r²SCAN run on (001)-oriented orthorhombic LuMnGe₂ surface [Cmmm] finished: specific surface energy = 1.13 J/m2
r2SCAN+rVV10 run on Ca2Al2O5 [Ima2], (110) surface (remark: may be polar) finished: specific surface energy = 2.50 J/m2
r²SCAN run on (131)-oriented orthorhombic Mn₂CoAl₂B₂ surface [Cmmm] finished: specific surface energy = 2.32 J/m2
r2SCAN+rVV10 run on (213̄0)-oriented hexagonal Sm(OH)₃ surface finished: specific surface energy = 0.64 J/m2
r2SCAN+rVV10 run on (310)-oriented cubic HgCd₃S₄ surface [P4̄3m] (remark: perhaps lowered by a distortion) finished: specific surface energy = 0.59 J/m2
r²SCAN run on (120)-oriented monoclinic Sr₄V₄O₁₁ surface [Pm] finished: specific surface energy = 1.04 J/m2
r²SCAN run on (021)-oriented orthorhombic K₂InSb surface [Pbcm] finished: specific surface energy = 0.30 J/m2
r²SCAN run on (111)-oriented monoclinic CsInS₂ surface [C2/c] finished: specific surface energy = 0.35 J/m2
r²SCAN run on VFe [Pm-3m], (111) surface finished: specific surface energy = 2.81 J/m2
r²SCAN run on (011)-oriented monoclinic Y₂Si₂O₇ surface [P2₁/m] finished: specific surface energy = 1.17 J/m2
r²SCAN run on (301)-oriented tetragonal NaMg₄Sn₂ surface [P4₂/mnm] finished: specific surface energy = 0.63 J/m2
r²SCAN run on Sr5Al5Sn [P-6m2], (10-10) surface finished: specific surface energy = 0.75 J/m2
r²SCAN run on (111)-oriented orthorhombic Sc₂Rh₃Ge₅ surface [Cmc2₁] finished: specific surface energy = 1.30 J/m2
r²SCAN run on RuAsTe [P21/c], (11-1) surface finished: specific surface energy = 1.20 J/m2
r²SCAN run on (211̄)-oriented monoclinic Y₂FeCrO₆ surface [P2₁/c] finished: specific surface energy = 1.47 J/m2
r²SCAN run on (120)-oriented orthorhombic CuZn₂InS₄ surface [Pmn2₁] finished: specific surface energy = 0.51 J/m2
r²SCAN run on Ir5In2Sn5 [I4mm], (111) surface finished: specific surface energy = 1.21 J/m2
r²SCAN run on (001)-oriented orthorhombic TiMoB₂ surface [Amm2] finished: specific surface energy = 3.46 J/m2
r²SCAN run on (120)-oriented orthorhombic VNi₂P₃ surface [Pmc2₁], spin-unpolarized finished: specific surface energy = 1.16 J/m2
r²SCAN run on VSbO5 [Cc], (100) surface (remark: may be polar) finished: specific surface energy = 0.60 J/m2
r²SCAN run on (111̄)-oriented monoclinic Mg₂ZrO₄ surface [C2/m] finished: specific surface energy = 1.04 J/m2
r²SCAN run on (202̄3)-oriented hexagonal Nb₂MnFe₃ surface [P6₃/mmc] finished: specific surface energy = 2.74 J/m2
r²SCAN run on TiMoB [Cmcm], (150) surface finished: specific surface energy = 2.97 J/m2
r2SCAN+D4 run on (0001)-oriented rhombohedral As₂Te₂Se surface [R3̄m] finished: specific surface energy = 0.14 J/m2